Computed values

SrYCuS3 [P21/m] by DFT-PBEsol (remark: doubtful) => effective mass of electrons 0.57 m₀
ScSiSe$_3$ [R-3] by HSE12 => effective mass of electrons 0.70 m₀